V9TiRe2 in Cmmm
functional: OFR2
remark: doubtful: it includes the strain energy of another functional's geometry
energy of mixing from V3Re and V3Ti in the P4/mmm structure: -1.236 meV/atom